First-principles data

When an O atom (bonded to 3 In and 1 Zn; 3.20 Å from the defect) at an O vacancy (charge +2; the missing O was bonded to 3 In; nearest metals In at 2.3 Å, In at 2.5 Å, In at 2.7 Å, In at 3.2 Å and Ga at 3.5 Å) in melt-quenched amorphous InGaZnO₄ (quench rate 270 K/ps) is calculated with r²SCAN (remark: not checked against measurements; a learned potential made the glass; without the cell's charged background, about 0.2 eV higher per unit of positive charge; with the core hole its sign may differ), the O 1s binding energy shift in the initial-state approximation, relative to the O mean in the pristine film is -0.13 eV and the ΔE_B(O 1s, initial state) with respect to the same site in the defect-free cell is -0.26 eV.